Ti on Hf's site next to interstitial O in monoclinic HfO2 (P21/c) (charge +1, spin 1/2, about C1 symmetry, nucleus: O with 1 O at 1.36 Å and 3 Hf at 2.17 to 2.75 Å, part of the defect and with the most spin) was studied in PBEsol on HSE06 geometries (remark: the sign means little, as η is near 1), where its ¹⁷O NQCC equals 12.3 MHz.
The (Mg<sub>Al</sub> + Zn<sub>Al</sub>) complex in α-Al<sub>2</sub>O<sub>3</sub> (R-3c) (charge -1, spin 1/2, about C1 symmetry, nucleus: O with 3 Al at 1.83 to 1.94 Å and 1 Zn at 1.92 Å, 3.92 Å from the atom with the most spin) was studied in r²SCAN on HSE06 geometries (remark: HSE06, which gave the structure, may spread the hole too far), where its ¹⁷O NQCC equals 2.69 MHz and its site spin magnetisation (Voronoi-cell integration) equals 0.092 electrons.
Within r²SCAN on HSE06 geometries, the (La<sub>Zr</sub> + N<sub>O</sub>) complex in baddeleyite (ZrO<sub>2</sub>) (charge +3, spin 1/2, on the O site with 3 Zr at a mean 2.09 Å, about C1 symmetry, nucleus: O with 4 Zr at 2.11 to 2.29 Å, 2.56 Å from the atom with the most spin) is found to have a ¹⁷O NQCC of -0.89 MHz and a site spin magnetisation (Voronoi-cell integration) of 0.018 electrons.